First-principles data

- rhombohedral Cd3TeO6 (#148): r²SCAN effective mass of electrons 0.25 mₑ
- tetragonal Rb2MnI5 (rubidium manganese iodide) (#107): r²SCAN+U+rVV10 effective mass of electrons 0.70 mₑ